Calculated properties

[DFT-LDA] Si-substituted anatase TiO2 (3 Si on Ti sites per 8 formula units), stress-free P2 structure, one SQS configuration, indexed on the ideal anatase cell with a ≤ b (remark: the same calculation in PBEsol on the r2SCAN+rVV10 structure missed its lab check): electronic dielectric constant along a = 5.46, ε∞ along b = 5.46, high-frequency relative permittivity parallel to the c axis = 5.47
[PW6B95-D3(BJ) on a saddle from the learned potential OrbMol-v2] oxidative addition reaction RhCl3 + H2 → RhH2Cl3 in the gas phase (remark: not checked against measurements; DFT didn't confirm this saddle; a ground state's spin is unsure; a far lower saddle may exist): Eel(TS) − Eel(separated reactants) for singlet step 1 of 2 = -3.9 kJ/mol
[scalar-relativistic r²SCAN] iron–barium neutral-atom pair in isolation, in the lowest electronic state located: E(HOMO) at a distance of 0.3 Å = -3.51 eV, E(HOMO) at a distance of 0.35 Å = -5.53 eV, E(HOMO) at a distance of 0.4 Å = -7.15 eV, E(HOMO) at a distance of 0.45 Å = -2.94 eV, E(HOMO) at a distance of 0.5 Å = -2.83 eV, E(HOMO) at a distance of 0.6 Å = -2.46 eV
[r²SCAN+rVV10] fluorinated rutile SnO2(110), with 4.7 terminal F and 4.7 bridging F per nm², after adsorbing 0.8 HF per nm², 1.29 nm² cell (remark: from a provisional projection; sensitive to the slab's thickness): mean ICOHP per H–F bond, added H with 1 F neighbours = -9.25 eV, average covalent bond order ICOBI between H and F for newly added H bonded to 1 F = 0.67
[r²SCAN + harmonic transition-state theory] silicon dangling bond backed by one germanium, one oxygen and one silicon atom near the interface of HfO2/SiO2 on Si0.75Ge0.25(001) strained to the silicon lattice, 0.6 Å into the Si0.75Ge0.25 from interface 1, the upper (001) face of Si0.75Ge0.25 against SiO2, total charge -1, reaction: Si-H + H in a bond of the channel → bare Si + H2 (remark: one path at one site in one model; the bonds that change differ from those named; an end point may not be fully relaxed; more than one step, with one saddle converged; the path dips below its end; only H's modes are counted, with one too many at the saddle; no tunnelling; the same calculation in HSE06 missed its lab check): kinetic isotope effect on the reverse rate constant, kH/kD, at 125 °C = 1.4, kinetic isotope effect on the reverse rate constant, kH/kD, at 400 °C = 1.4
[HSE06 hybrid DFT] cubic diamond (carbon), F at a substitutional site, charge -2, spin 1/2, about Cs symmetry, nucleus: C with 3 C at 1.46 to 1.48 Å, with the most spin: isotropic ¹³C hyperfine coupling constant = 169 MHz, ¹³C anisotropic hyperfine parameter b (A∥ = a + 2b) = 69.0 MHz, spin-up minus spin-down electron count in the atom's Voronoi cell = 0.578 electrons, integrated s spin density inside the atomic PAW sphere = 0.035 electrons, p contribution to the site's PAW-sphere spin magnetisation = 0.376 electrons
[r²SCAN+rVV10//rev-vdW-DF2] AlH(N(CH3)3) adsorbed on Al-terminated θ-CuAl2(001) (remark: the same calculation in rev-vdW-DF2 missed its lab check): E_f (vs. Al(s), CH4(g), NH3(g), H2(g)) = 1.89 eV
[r²SCAN-D4/SMD//B3LYP-D4 with no outer waters] aqueous conversion of [Ta(C6H4O2)2(OH)(H2O)2] (pentagonal bipyramidal, singlet, ligand bound by 4 phenolic O) to [Ta(C6H4O2)2(OH)(H2O)] (octahedral, singlet, ligand bound by 4 phenolic O), balanced by liquid water; ligand, in any protonation state: catecholate (remark: not checked against measurements): standard ΔG at 25 °C = -3.2 kJ/mol
[scalar-relativistic r²SCAN] argon–rubidium neutral-atom pair in isolation, ΔE = E_pair − ΣE_atom, lowest electronic state identified (remark: not checked against measurements): pair potential V(r) at r = 0.2 Å = 12075.8 eV, pair potential V(r) at r = 0.25 Å = 7386.5 eV, pair potential V(r) at r = 0.3 Å = 4824.6 eV, pair potential V(r) at r = 0.35 Å = 3342.1 eV, pair potential V(r) at r = 0.4 Å = 2415.4 eV, pair potential V(r) at r = 0.45 Å = 1742.9 eV
[HSE06 (partly with r²SCAN force constants) + T-matrix and Boltzmann transport] rhombohedral ZnInGaO4 (indium gallium zinc oxide) in R3m, As-for-In substitution, modeled as ordered, net charge +2 per defect, ignoring phonon scattering by free carriers, mean over all directions (remark: the same calculation in r2SCAN missed its lab check on dopants that give free carriers; the defect's scattering is probably a little low; the real, disordered material conducts heat much less well): lattice thermal conductivity κL (300 K, 1e17 defects/cm³) = 25.4 W/m-K, lattice thermal conductivity at 300 K for a defect concentration of 1 × 10¹⁸ cm⁻³ = 25.3 W/m-K, lattice thermal conductivity κl (300 K, 1e19 defects/cm³) = 24.9 W/m-K, lattice thermal conductivity κL (300 K, 1e20 defects/cm³) = 21.7 W/m-K, lattice thermal conductivity (LTC) with 1 × 10^21 defects/cm^3 at T = 300 K = 13.4 W/m-K
[HSE06 on r²SCAN geometries] amorphous In-Ga-Zn-O (In:Ga:Zn = 1:4:1), O atom (bonded to 1 In and 2 Ga; 3.71 Å from the defect) at interstitial H (charge -1; as H on metal; nearest metals Ga at 1.6 Å, Zn at 2.5 Å, Ga at 2.7 Å, In at 2.9 Å and In at 3.3 Å) (remark: such values missed their lab check; a learned potential made the glass; usually not the lowest form at this charge): oxygen-17 quadrupolar coupling C_Q = 5.74 MHz
[harmonic transition-state theory on rev-vdW-DF2] reaction AlCpI2* → AlI2* + (Cp)* on Al/Ni-terminated NiAl(110) (remark: this method missed its lab check on barriers): log10 of the rate constant of the forward reaction in s⁻¹ at 200 °C = 8.8, log10 of the rate constant of the forward reaction in s⁻¹ at 300 °C = 9.2, log10 of the rate constant of the forward reaction in s⁻¹ at 400 °C = 9.5, lg(k_rev/s⁻¹) at 300 °C, site-normalised, unit coverages = 9.8, log10 of the probability of reaction per surface impingement from the gas at 300 °C = 0.0
[PW6B95-D3(BJ)//ωB97X-D3(BJ)] the product complex of the gas-phase silylation Mo((CH3)3CN)2(N(CH3)2)2 + Si2H6 → Mo((CH3)3CN)2(N(CH3)2)(SiH3) + SiH3N(CH3)2, singlet (remark: not checked against measurements): H(298 K) − ΣH(free reactants, 298 K) = -54.9 kJ/mol
[rev-vdW-DF2 on r²SCAN+rVV10 geometries] a-SiO2 (1 OH per 6 Si, Si36O75H6 supercell), one NH3 molecule, guest in the most stable position of one cell, its centre 2.4 Å from the nearest atom of the empty glass, nearest guest–host pair N–H at 1.62 Å (remark: not checked against measurements; the glass is a bond-switching model): solution energy E_sol (gas-phase reference, negative = bound) = -0.80 eV
[r2SCAN meta-GGA] α-Al2O3 in R-3c, Se on O's site, charge 0 (remark: such values missed their lab check, which had only other elements): average initial-state Al 2p core-level shift (CLS, binding-energy scale) from pristine bulk for 2 atoms in the shell 2.2 Å from the defect center, lower in value of the shell's 2 environments = -0.26 eV, initial-state Al 2p core-level binding energy shift relative to the pristine crystal, averaged over 2 atoms at 2.2 Å from the defect center (higher value of 2 inequivalent site types at that distance) = -0.10 eV
[rev-vdW-DF2] solid Ta(C2H6NO)2(NMe2)3 (C2H6NO has SMILES CN(C)[O-]), molecular crystal, space group P21/c, Z = 4 in the primitive cell: mean distance between bonded tantalum and oxygen atoms = 2.037 Å, mean distance between bonded tantalum and nitrogen atoms = 2.132 Å, shortest intermolecular O···H distance = 2.26 Å, closest approach of hydrogen atoms in different molecules = 2.17 Å, shortest intermolecular O···C distance = 3.15 Å